Relaxed structures from a DFT study of Se on P's site at the In core of the 30° Shockley partial in InP (F-43m)

They can include metastable forms and reference structures, such as a clean host or a free molecule. Learned potentials proposed many of the starting structures, and made any amorphous part.

The defect in the dipole's cell (In288P287Se, charge +3), relaxed in r2SCAN:
576
Lattice="22.3452 -20.4671 0.9988 21.172 20.4671 -0.9253 0 0 16.707" pbc="T T T"
P 13.005 9.781 -0.404
P 27.512 9.782 -0.254
In 15.434 10.616 -0.279
In 29.907 10.646 -0.336
P 15.467 13.188 -0.257
P 17.893 6.388 -0.226
P 25.142 6.376 -0.187
In 20.31 7.226 -0.189
In 27.539 7.233 -0.249
P 20.284 9.782 -0.21
In 22.696 10.628 -0.204
P 22.699 13.184 -0.169
In 17.894 14.033 -0.181
In 25.105 14.036 -0.202
P 22.809 2.968 -0.099
In 25.205 3.825 -0.124
P 17.959 16.6 -0.091
P 25.13 16.59 -0.121
In 20.393 17.464 -0.067
In 15.859 0.442 0.038
In 22.946 0.417 0.042
P 13.522 -0.479 0.141
In 20.704 -2.98 0.176
In 13.549 -3.032 0.293
In 27.996 -2.997 0.25
P 30.522 -7.24 0.398
P 32.96 -3.764 0.379
In 11.176 -6.561 0.482
In 32.939 -6.364 0.491
P 11.226 -4.049 0.493
P 8.739 -7.284 0.621
In 6.348 -3.006 0.735
In 35.403 -3.032 0.805
P 6.391 -0.445 0.869
In 4.06 0.468 0.988
P 42.953 -0.442 1.096
P 35.702 -0.458 1.187
In 40.576 0.436 1.172
P 4.407 3.002 1.24
In 6.862 3.828 1.303
P 6.921 6.385 1.421
In 35.985 3.968 1.497
P 35.981 6.49 1.546
P 9.974 -0.637 1.629
In 33.541 0.699 1.59
In 9.36 7.193 1.62
P 11.892 2.919 1.718
P 33.57 3.174 1.706
In 31.142 7.297 1.72
P 31.135 9.834 1.738
In 11.793 10.648 1.667
In 14.302 3.821 1.847
P 14.244 6.379 1.766
P 28.759 6.405 1.839
P 16.653 9.784 1.82
In 26.307 10.632 1.841
In 28.788 3.86 1.886
P 21.523 6.378 1.907
In 16.667 7.223 1.852
In 23.929 7.228 1.898
P 23.902 9.781 1.883
In 19.074 10.626 1.877
P 19.093 13.188 1.909
P 26.305 13.184 1.873
In 21.51 14.039 1.928
P 19.182 2.976 1.958
P 26.418 2.969 1.972
In 21.59 3.824 1.976
P 21.567 16.599 2.016
In 23.981 17.467 1.993
P 24.19 -0.44 2.129
P 31.393 -0.434 2.106
In 12.244 0.409 2.144
In 19.347 0.428 2.14
In 26.581 0.421 2.107
In 21.957 -16.608 2.242
P 16.948 -0.425 2.188
P 19.538 -17.475 2.286
P 22.011 -14.054 2.33
In 24.431 -13.205 2.339
In 21.999 -6.386 2.342
P 21.933 -3.832 2.269
In 17.102 -2.977 2.301
In 24.343 -2.992 2.281
In 17.226 -13.158 2.389
P 17.208 -10.616 2.421
P 24.449 -10.646 2.372
In 19.621 -9.777 2.373
In 26.87 -9.808 2.42
P 19.588 -7.226 2.358
P 26.862 -7.243 2.391
In 14.753 -6.396 2.445
P 14.709 -3.843 2.408
P 29.249 -3.832 2.372
In 31.674 -2.997 2.43
In 29.282 -6.405 2.468
In 9.962 -3.1 2.475
P 31.725 -10.695 2.566
In 12.375 -9.805 2.563
P 12.357 -7.262 2.607
P 34.159 -7.235 2.605
In 7.532 -6.433 2.715
In 36.593 -6.424 2.819
P 7.559 -3.885 2.773
In 7.824 0.428 2.799
P 36.647 -3.845 2.896
In 39.097 -3.012 2.997
P 2.971 -0.441 3.095
P 39.295 -0.446 3.217
In 0.591 0.438 3.153
In 36.944 0.488 3.308
P 8.135 2.926 3.376
P 37.11 3.026 3.558
In 10.594 3.718 3.747
P 10.584 6.303 3.73
In 34.779 7.293 3.662
In 32.315 3.962 3.815
P 32.362 6.483 3.8
In 13.001 7.201 3.837
P 13.005 9.778 3.775
In 29.921 10.667 3.833
In 27.541 7.251 3.929
P 27.523 9.8 3.922
In 15.429 10.625 3.897
P 15.456 13.197 3.915
P 15.527 2.969 3.972
P 29.988 3.007 3.99
In 17.952 3.816 4.031
P 17.888 6.373 3.952
P 25.146 6.383 3.986
In 20.305 7.221 3.99
P 20.286 9.78 3.966
In 22.699 10.632 3.974
P 22.716 13.191 4.006
In 17.884 14.034 3.995
In 25.126 14.051 3.975
P 22.811 2.971 4.073
In 25.203 3.832 4.051
P 17.942 16.599 4.083
P 25.19 16.612 4.053
In 20.371 17.46 4.109
P 27.782 -0.453 4.222
P 20.585 -0.436 4.215
In 15.661 0.425 4.239
In 22.973 0.421 4.202
In 30.132 0.473 4.165
P 23.134 -17.474 4.328
In 25.559 -16.612 4.336
In 18.361 -16.593 4.385
P 25.629 -14.056 4.432
In 20.813 -13.191 4.424
P 23.212 -7.237 4.438
In 18.379 -6.387 4.449
P 18.319 -3.836 4.382
P 25.572 -3.843 4.388
In 20.719 -2.987 4.351
In 27.987 -3.007 4.435
P 13.222 -0.435 4.369
P 18.397 -14.042 4.466
In 28.055 -13.217 4.501
P 28.087 -10.654 4.52
P 20.817 -10.637 4.46
In 16.005 -9.785 4.523
In 23.234 -9.794 4.457
P 15.975 -7.24 4.517
In 25.629 -6.403 4.468
In 13.476 -2.983 4.474
P 13.601 -10.643 4.619
In 30.514 -9.819 4.634
P 30.522 -7.24 4.577
P 32.968 -3.773 4.573
In 11.113 -6.352 4.668
In 32.942 -6.372 4.671
P 11.058 -3.764 4.686
P 8.733 -7.253 4.795
In 6.436 -3 4.903
In 35.414 -3.017 4.986
P 6.735 -0.441 4.993
In 4.294 0.426 5.13
P 42.862 -0.444 5.27
In 40.484 0.439 5.335
P 35.68 -0.444 5.355
P 4.446 2.98 5.407
In 6.887 3.812 5.461
P 6.932 6.374 5.584
In 35.981 3.943 5.678
P 35.977 6.471 5.74
In 9.364 7.193 5.788
In 11.794 10.648 5.844
In 33.523 0.685 5.878
P 11.842 2.884 5.926
P 33.559 3.166 5.896
P 14.231 6.356 5.947
In 31.134 7.302 5.9
P 31.131 9.838 5.908
In 14.274 3.79 6.035
P 28.752 6.408 6.013
In 16.657 7.21 6.026
P 16.65 9.774 5.99
In 26.306 10.626 6.019
P 19.19 2.975 6.132
P 26.403 2.969 6.147
In 28.771 3.865 6.08
P 21.526 6.376 6.083
In 23.932 7.224 6.076
P 23.902 9.777 6.06
In 19.071 10.621 6.05
P 19.095 13.184 6.076
P 26.299 13.177 6.056
In 21.512 14.04 6.097
In 23.987 17.476 6.148
In 21.597 3.823 6.153
P 21.573 16.6 6.176
P 16.97 -0.435 6.285
P 24.157 -0.447 6.31
P 31.359 -0.447 6.284
In 19.363 0.426 6.276
In 26.539 0.419 6.287
In 21.936 -16.608 6.42
P 19.517 -17.477 6.463
P 22.001 -14.054 6.507
In 24.42 -13.2 6.517
P 24.443 -10.643 6.548
P 19.582 -7.231 6.542
In 21.994 -6.392 6.523
P 14.71 -3.852 6.534
P 21.926 -3.838 6.453
In 17.102 -2.985 6.457
In 24.334 -2.998 6.461
In 17.219 -13.167 6.57
P 17.204 -10.623 6.608
In 19.616 -9.782 6.554
In 26.866 -9.809 6.6
P 26.857 -7.246 6.569
In 14.758 -6.403 6.603
In 29.278 -6.409 6.648
P 29.241 -3.837 6.554
In 31.665 -3.006 6.616
In 12.105 0.401 6.564
P 31.727 -10.696 6.74
In 12.373 -9.81 6.7
P 12.359 -7.268 6.696
P 34.16 -7.236 6.786
In 7.527 -6.449 6.904
In 9.927 -3.1 6.915
In 36.589 -6.414 6.995
P 7.528 -3.904 6.994
P 36.64 -3.837 7.084
In 39.091 -3.009 7.175
P 2.995 -0.428 7.178
In 7.682 0.444 7.226
In 0.603 0.438 7.257
P 39.269 -0.447 7.409
In 36.904 0.472 7.508
P 8.091 2.962 7.577
P 9.932 -0.629 7.74
P 37.098 3.013 7.746
In 34.763 7.312 7.845
In 10.562 3.737 7.943
P 10.575 6.317 7.909
In 32.314 3.96 8.014
P 32.351 6.489 7.973
In 12.997 7.203 8.013
P 13.006 9.78 7.951
In 29.907 10.644 8.012
P 15.557 2.974 8.146
P 17.895 6.387 8.127
In 27.538 7.233 8.116
P 20.284 9.781 8.143
P 27.512 9.781 8.102
In 15.434 10.617 8.069
P 15.468 13.188 8.077
P 29.979 3.005 8.158
In 17.968 3.834 8.203
In 25.204 3.822 8.24
P 25.142 6.374 8.167
In 20.312 7.225 8.166
In 22.697 10.627 8.151
P 22.699 13.184 8.183
In 17.896 14.032 8.166
In 25.106 14.035 8.152
P 17.965 16.596 8.247
P 25.129 16.59 8.231
In 30.091 0.467 8.328
P 22.808 2.966 8.256
In 20.395 17.466 8.279
P 27.741 -0.455 8.381
P 20.541 -0.432 8.4
In 15.861 0.441 8.392
In 22.943 0.414 8.389
P 23.138 -17.477 8.49
In 25.566 -16.616 8.493
In 20.701 -2.983 8.529
P 13.523 -0.479 8.495
In 18.342 -16.601 8.564
P 18.394 -14.051 8.645
P 25.63 -14.061 8.596
In 20.808 -13.197 8.603
P 20.817 -10.644 8.637
In 23.232 -9.8 8.636
P 23.209 -7.244 8.615
In 18.365 -6.382 8.628
In 25.625 -6.407 8.645
P 18.296 -3.829 8.561
P 25.563 -3.849 8.564
In 13.549 -3.032 8.647
In 27.973 -3.002 8.613
In 28.061 -13.231 8.668
P 28.087 -10.665 8.694
In 15.989 -9.778 8.701
P 15.956 -7.228 8.698
P 13.575 -10.611 8.798
In 30.513 -9.825 8.81
P 30.522 -7.245 8.755
In 11.176 -6.561 8.836
In 32.94 -6.367 8.849
P 11.227 -4.049 8.847
P 32.971 -3.773 8.75
P 8.739 -7.285 8.971
In 6.348 -3.007 9.088
In 35.409 -2.962 9.164
P 6.391 -0.445 9.22
In 4.059 0.467 9.336
P 42.942 -0.44 9.428
P 35.59 -0.402 9.548
In 40.557 0.431 9.475
P 4.408 3 9.592
In 6.862 3.827 9.656
P 6.921 6.384 9.774
In 35.922 3.919 9.852
P 35.974 6.455 9.906
P 9.974 -0.637 9.984
In 9.36 7.191 9.973
In 11.793 10.646 10.022
P 11.893 2.919 10.072
P 33.523 3.136 10.058
P 14.245 6.378 10.12
In 31.134 7.307 10.076
P 31.131 9.843 10.089
In 14.303 3.82 10.2
P 28.76 6.393 10.196
In 16.668 7.222 10.204
P 16.654 9.784 10.169
P 23.903 9.779 10.237
In 19.075 10.626 10.229
In 26.308 10.631 10.197
P 26.305 13.184 10.227
P 19.185 2.975 10.313
P 26.423 2.968 10.332
In 21.594 3.822 10.334
In 28.806 3.841 10.28
P 21.525 6.376 10.262
In 23.932 7.225 10.256
P 19.093 13.188 10.258
In 21.51 14.041 10.28
In 23.981 17.467 10.344
P 31.262 -0.456 10.392
P 21.566 16.601 10.365
P 16.953 -0.425 10.542
P 24.166 -0.447 10.485
In 12.244 0.408 10.498
In 19.353 0.427 10.496
In 26.551 0.418 10.467
P 19.526 -17.483 10.63
In 21.944 -16.614 10.589
P 21.924 -3.838 10.623
In 24.332 -2.998 10.636
In 33.507 0.664 10.632
P 22.005 -14.06 10.681
In 17.21 -13.173 10.742
In 24.425 -13.212 10.691
P 24.442 -10.654 10.725
In 19.614 -9.785 10.726
P 26.849 -7.256 10.745
P 19.582 -7.234 10.711
In 21.993 -6.392 10.696
P 29.219 -3.854 10.727
In 17.104 -2.977 10.654
P 17.203 -10.628 10.775
In 26.863 -9.818 10.773
In 14.753 -6.395 10.8
In 29.267 -6.418 10.82
P 14.71 -3.842 10.761
In 9.962 -3.101 10.829
In 31.624 -2.972 10.751
P 31.725 -10.697 10.919
In 12.374 -9.803 10.92
P 12.357 -7.26 10.961
P 34.162 -7.237 10.961
In 7.533 -6.435 11.067
P 7.558 -3.886 11.126
In 36.601 -6.441 11.155
P 36.677 -3.86 11.215
In 7.821 0.427 11.153
In 39.127 -3.026 11.346
P 2.967 -0.44 11.442
In 0.585 0.438 11.49
In 37.046 0.441 11.507
P 39.381 -0.47 11.565
P 8.134 2.925 11.729
P 37.1 2.976 11.901
In 34.775 7.292 12.011
In 10.593 3.717 12.1
P 10.584 6.302 12.084
P 13.006 9.777 12.129
In 32.372 4.004 12.18
P 32.35 6.521 12.158
In 13 7.199 12.19
In 15.431 10.618 12.248
In 29.921 10.668 12.189
P 15.527 2.969 12.326
P 30.042 2.967 12.345
P 17.887 6.375 12.306
P 25.151 6.38 12.343
In 20.305 7.222 12.343
In 27.548 7.245 12.286
P 20.285 9.781 12.32
P 27.524 9.796 12.277
In 22.699 10.633 12.327
P 15.459 13.19 12.262
In 17.888 14.024 12.35
In 25.124 14.053 12.328
P 22.817 2.97 12.432
In 17.952 3.817 12.385
In 25.212 3.827 12.412
P 22.714 13.193 12.359
P 17.953 16.59 12.441
P 25.188 16.614 12.407
In 30.108 0.394 12.523
In 20.379 17.46 12.463
P 27.736 -0.459 12.584
P 20.587 -0.436 12.575
In 15.663 0.425 12.593
In 22.977 0.42 12.569
P 23.131 -17.474 12.674
In 18.337 -16.606 12.727
In 25.557 -16.613 12.686
P 25.559 -3.852 12.742
P 18.319 -3.836 12.736
In 20.719 -2.987 12.707
P 13.224 -0.434 12.722
P 18.393 -14.054 12.815
P 25.628 -14.058 12.783
In 20.808 -13.199 12.775
P 20.813 -10.644 12.812
In 23.229 -9.8 12.81
P 23.205 -7.243 12.792
In 18.38 -6.387 12.803
In 25.622 -6.41 12.822
In 13.476 -2.983 12.828
In 27.969 -3.006 12.789
In 28.055 -13.218 12.854
P 28.086 -10.655 12.873
In 16.006 -9.785 12.875
P 15.977 -7.239 12.87
P 30.519 -7.241 12.928
P 32.95 -3.758 12.905
P 13.605 -10.643 12.972
In 30.514 -9.821 12.987
In 32.935 -6.364 13.018
In 11.113 -6.349 13.022
P 11.057 -3.762 13.04
P 8.733 -7.251 13.149
In 35.427 -3.184 13.317
In 6.434 -3.001 13.256
P 6.73 -0.441 13.346
In 33.518 0.697 13.438
In 4.287 0.427 13.482
P 42.888 -0.446 13.625
In 40.524 0.456 13.686
Se 35.906 -0.503 13.8
P 4.443 2.98 13.759
In 6.885 3.811 13.814
P 6.931 6.374 13.938
In 35.954 3.927 14.002
P 35.988 6.46 14.082
In 9.364 7.192 14.142
P 33.58 3.111 14.244
In 11.792 10.649 14.196
P 11.841 2.884 14.279
P 14.23 6.356 14.301
In 31.132 7.313 14.258
P 16.649 9.776 14.346
P 31.13 9.848 14.269
In 14.273 3.79 14.389
In 28.809 3.842 14.405
P 21.526 6.377 14.436
P 28.76 6.394 14.368
In 16.656 7.211 14.38
In 23.932 7.225 14.427
P 23.901 9.778 14.413
In 19.071 10.621 14.406
In 26.306 10.627 14.371
P 19.094 13.184 14.436
P 26.298 13.178 14.409
P 19.19 2.976 14.486
P 26.426 2.97 14.507
In 21.597 3.824 14.506
In 21.512 14.04 14.453
P 21.572 16.601 14.536
In 23.986 17.477 14.505
P 16.971 -0.434 14.64
P 31.492 -0.388 14.61
In 19.364 0.427 14.633
P 24.171 -0.444 14.681
In 26.556 0.421 14.664
P 19.521 -17.464 14.807
In 21.943 -16.604 14.768
P 21.928 -3.835 14.809
In 17.102 -2.984 14.811
In 24.337 -2.995 14.817
P 22.005 -14.051 14.858
In 17.223 -13.167 14.916
In 24.424 -13.196 14.869
P 24.446 -10.64 14.901
In 19.619 -9.781 14.907
P 19.584 -7.229 14.896
P 26.863 -7.241 14.921
In 21.996 -6.39 14.877
P 14.711 -3.851 14.887
P 29.254 -3.827 14.895
In 31.664 -2.931 14.943
In 12.104 0.401 14.917
P 17.207 -10.622 14.959
In 12.374 -9.807 15.049
In 26.869 -9.804 14.953
P 12.36 -7.266 15.048
In 14.759 -6.402 14.956
In 29.283 -6.397 14.997
P 31.726 -10.696 15.093
P 34.158 -7.233 15.134
In 7.527 -6.449 15.259
P 7.527 -3.904 15.348
In 9.926 -3.1 15.268
In 36.599 -6.449 15.355
P 36.66 -3.868 15.441
In 39.107 -3.017 15.531
P 2.996 -0.428 15.538
In 0.606 0.44 15.622
In 7.679 0.444 15.579
P 39.366 -0.458 15.781
P 8.09 2.962 15.931
In 37.081 0.552 16.002
P 9.931 -0.628 16.093
P 37.129 3.073 16.091
In 34.771 7.316 16.175
In 10.561 3.737 16.296
In 32.347 3.957 16.305
P 10.575 6.317 16.262
P 32.363 6.486 16.326
In 12.996 7.204 16.366
P 15.555 2.975 16.499
P 30.012 3.009 16.516
In 30.185 0.468 16.642
In 17.966 3.836 16.556
P 27.819 -0.443 16.748
P 23.138 -17.473 16.844
In 25.568 -16.614 16.847
P 20.544 -0.429 16.757
In 18.383 -16.575 16.919
P 25.632 -14.058 16.95
P 18.298 -3.826 16.915
P 25.582 -3.838 16.918
P 18.408 -14.03 16.997
In 20.823 -13.185 16.957
In 28.063 -13.229 17.021
P 28.089 -10.661 17.047
P 20.825 -10.633 16.99
In 23.24 -9.79 16.989
P 23.219 -7.234 16.969
In 18.367 -6.38 16.981
In 25.635 -6.397 16.998
P 13.579 -10.608 17.146
In 15.992 -9.775 17.051
P 15.958 -7.226 17.051
In 30.514 -9.821 17.163
